Computed values

We ran r²SCAN+rVV10 on 2-atom manganese cluster on the (110) surface of tungsten (most stable flat-lying geometry) and found that its shortest Mn-Mn distance within the cluster is 2.82 Å, its shortest distance to a surface W atom is 2.58 Å, its net Bader charge on the cluster is 0.50 e, its net Hirshfeld spin moment on the cluster is 8.4 μB and its adhesion energy against the free cluster frozen in this shape (positive if bound) is 6.68 eV.
We ran r²SCAN+rVV10 on 4-atom manganese cluster on the (0001) surface of ruthenium (most favorable stacked or standing-up configuration) and found that its shortest Mn-Mn distance within the cluster is 2.62 Å, its shortest distance to a surface Ru atom is 2.50 Å, its net Bader charge on the cluster is 1.40 e, its net Hirshfeld spin moment on the cluster is 0.4 μB and its adhesion energy against the free cluster frozen in this shape (positive if bound) is 8.90 eV.
We ran r²SCAN+rVV10 on a 5-atom Mn cluster on bare TiN(100) (lowest flat-lying form) and found that its shortest Mn-Mn distance within the cluster is 2.68 Å, its shortest distance to a surface N atom is 2.00 Å, its net Bader charge on the cluster is 0.78 e, its net Hirshfeld spin moment on the cluster is 5.2 μB and its adhesion energy against the free cluster frozen in this shape (positive if bound) is 8.48 eV.
We ran r²SCAN+rVV10 on a 6-atom Mn cluster on the bare GaN(10-10) surface (most stable flat-lying geometry) (remark: the flat form isn't level) and found that its shortest Mn-Mn distance within the cluster is 2.61 Å, its shortest distance to a surface N atom is 1.96 Å, its net Bader charge on the cluster is 2.72 e, its net Hirshfeld spin moment on the cluster is 0.1 μB and its adhesion energy against the free cluster frozen in this shape (positive if bound) is 11.60 eV.